Calculated properties

r2SCAN+rVV10 run on α-cristobalite SiO₂(101) surface with 4.9 single silanol groups per nm², band of the symmetric C-H stretch of CH2 bonded to two C (mixed with the C-H stretch of CH2 bonded to two C; the lower in wavenumber of 2 such; one mode per cell) at the reacting site after the step O-H* + Ir(EtCp)(cod) → O-Ir(cod)* + EtCpH (cod = 1,5-cyclooctadiene), 1.6 nm² per periodic cell (remark: such values missed their lab check in r2SCAN+rVV10; the product may have lower forms) finished: ω_harm = 2989 cm^-1, ν_anh (Morse estimate) = 2857 cm^-1, ω_harm (D in place of H) = 2179 cm^-1